First-principles data

Within r2SCAN+rVV10 with HSE06 band edges, Ag(100) on top of Li₃NbO₄(100) (remark: this method failed a lab check: a barrier's change between two metals on one substrate) is found to have a Schottky barrier height for electrons of 1.34 eV and a Schottky barrier height for holes of 4.14 eV.
the Au₃Zn/GaP(001) metal-semiconductor junction was studied in r2SCAN with HSE06 band edges (remark: this method failed its lab check), where its Schottky barrier height for electrons equals 1.42 eV and its Schottky barrier height for holes equals 0.82 eV.
Within r2SCAN+rVV10 with HSE06 band edges, monolayer α-In2Se3 (octahedral In down) on VS2 (remark: this method failed a lab check: a barrier's change between two contacts, against spectra) is found to have a Schottky barrier height for electrons of 0.206 eV and a Schottky barrier height for holes of 1.332 eV.
Within r2SCAN+rVV10, β-MoTe₂(001) on a TeO₂(101) substrate is found to have a minimum atom–atom distance between film and substrate of 3.27 Å and an interfacial dipole of -0.09 eV.
AlSb(111)B deposited on InP(111)A, coincidence cell 3 was studied in r2SCAN+rVV10 with dielectric-dependent hybrid r2SCAN band edges (remark: not checked against measurements), where its valence-band edge of AlSb above that of InP equals 0.76 eV and its conduction-band edge of AlSb above that of InP equals 0.90 eV.
Within HSE06 with spin–orbit coupling, the Ga0.5In0.5P–Ga0.625In0.375As heterointerface on a (110) Ga0.625In0.375As substrate is found to have a conduction-band edge of Ga0.625In0.375As above that of Ga0.5In0.5P of -0.327 eV, a valence-band edge of Ga0.5In0.5P above that of Ga0.625In0.375As of -0.370 eV, a computed band gap of Ga0.5In0.5P of 1.448 eV and a computed band gap of Ga0.625In0.375As of 0.751 eV.
Within r2SCAN+rVV10, Pd(001) in contact with ilmenite-type MgTiO₃(101̄4) is found to have an interlayer distance at the interface of 1.62 Å.
Ti_Ni substitutional defect at the interface between NiSi(100) and Si(111) (1.3×10¹⁴ per cm²) was studied in r²SCAN (remark: another sort of site lies lower; an idealized interface; this method failed its lab check), where its ΔΦ_Bn (doped − undoped) equals 0.02 eV.
Ru(0001) in contact with fluorite-type CdF₂(111) was studied in r2SCAN+rVV10 with HSE06 band edges, where its Schottky barrier height for electrons equals 0.63 eV.
the 4H-SiC/amorphous Al₀.₅Sn₀.₅O₁.₅N₀.₁₇ interface was studied in dielectric-dependent PBE0 (remark: a learned potential made the glass), where its computed energy gap of the insulator equals 3.763 eV.
CrB₄(001) on a cubic CdSe(110) substrate was studied in r2SCAN+rVV10 (remark: this method failed a lab check: work of separation), where its work of separation equals 1.35 J/m^2.
B in place of Si at the interface of SiO2 on Si(001), graded model (1.69×10¹⁴ per cm²) was studied in r²SCAN (remark: a nearly equal site gives another shift; includes band bending; an idealized interface; this method failed its lab check), where its ΔV_dopant (electron energy, SiO₂ − Si) equals 0.62 eV.
Within r²SCAN, the Os/3C-SiC(001) metal-semiconductor junction is found to have a specific interface energy γ_i of 2.34 J/m^2.
Within r2SCAN with hybrid band edges, the GaN/amorphous Ho₀.₉Hf₀.₁O₁.₅₅ interface (remark: a learned potential made the glass; 4f levels left out) is found to have a valence band offset (barrier for holes) of 1.315 eV.
Within r2SCAN+rVV10, P212121 BeO2H2(011) on P42/mnm GeO2(100) is found to have a work of separation of 0.95 J/m^2, a minimum atom–atom distance between film and substrate of 1.48 Å and an interfacial dipole of -1.31 eV.
Within r²SCAN, crystalline Mo3AlN4 on amorphous Al2O3 with 4.5 O/nm² between them (remark: a learned potential made the glass) is found to have a metal work function after separation from the dielectric of 5.604 eV.